Simulation summary

1. HfTaSnTe₆ (P3m1, trigonal), +2% uniaxial strain along [11-20]: r²SCAN+D3(BJ) ⟨ε_⊥⟩ -0.529 %
2. IrTe6Br3 (R-3c), +0.75% uniaxial strain along [0001]: r²SCAN+rVV10 ⟨ε_⊥⟩ -0.192 %
3. Sn₂GePb (I-42d, tetragonal), +1.5% uniaxial strain along [001]: r2SCAN ⟨ε_⊥⟩ -0.490 %
4. La2Al2Pb3Ge (P3m1), +1.6% uniaxial strain along [11-20]: PBEsol ⟨ε_⊥⟩ -0.620 %
5. Na5CuN2 (I4/mmm), +0.5% uniaxial strain along [001]: r2SCAN ⟨ε_⊥⟩ -0.064 %
6. UFeGa₅ (P4/mmm, tetragonal), +3% uniaxial strain along [110]: PBEsol (remark: doubtful) ⟨ε_⊥⟩ -0.728 %
7. Y₅Cu₄Ga (P4/mmm, tetragonal), -2.4% uniaxial strain along [001]: r2SCAN ⟨ε_⊥⟩ 0.646 %
8. Sn₂ZrS₃Te₃ (P3m1, trigonal), +1.6% uniaxial strain along [11-20]: r²SCAN+rVV10 ⟨ε_⊥⟩ -0.462 %
9. L10 FeNi (P4/mmm, tetragonal), +1.2% uniaxial strain along [001]: PBEsol ⟨ε_⊥⟩ -0.432 %
10. HgIn₄Sb₄Se (R3m, rhombohedral), +0.8% uniaxial strain along [11-20]: r2SCAN ⟨ε_⊥⟩ -0.239 %
11. SrCoPdO₆ (P-31m, trigonal), -2% uniaxial strain along [0001]: r2SCAN ⟨ε_⊥⟩ 0.482 %
12. zinc orthosilicate phase II, -1% uniaxial strain along [001]: PBEsol ⟨ε_⊥⟩ 0.405 %
13. Ru4FeAl3 (P4/mmm), -2.25% uniaxial strain along [001]: PBEsol ⟨ε_⊥⟩ 0.746 %
14. Ga₂Al₅P₇ (R3m, rhombohedral), +1% uniaxial strain along [11-20]: HSE06 ⟨ε_⊥⟩ -0.275 %
15. CdSiP₂ (cadmium silicon diphosphide) (I-42d, tetragonal), -1.6% uniaxial strain along [110]: HSE06 ⟨ε_⊥⟩ 0.470 %
16. chalcopyrite CdSiAs2 (I-42d), -2% uniaxial strain along [001]: HSE06 ⟨ε_⊥⟩ 0.715 %